compound & space group & case & method & result \\
\hline
tetragonal intermetallic Y$_2$Pt$_3$AuAl$_4$ & P-4m2, No. 115 & substitutional Pd impurity at the Pt site (4-fold site), 1/12 substitution & DFT (r2SCAN) & density of electronic states g(E) within roughly 0.4 eV on either side of the Fermi level 0.551 states/eV per atom \\
Pb6S2TeSe3 & C2 & - & hybrid DFT (HSE06) & cell volume per atom 29 Å³/atom \\
Ba2AgO3 & Immm & N substituting for O (next to 2 Ag), 1 in 15 & DFT (r2SCAN) & density of electronic states g(E) within roughly 0.4 eV on either side of the Fermi level 0.150 states/eV per atom \\
monoclinic intermetallic Fe$_6$PtNi$_2$ & C2/m, No. 12 & - & DFT-PBEsol & unit-cell edge length a 11.15 Å; b 3.556 Å; c-axis length 5.588 Å; ρ$_{calc}$ 10.32 g/cm³; avg. NN distance r$_{NN}$ 2.464 Å; β (conventional cell) 109.9 degrees \\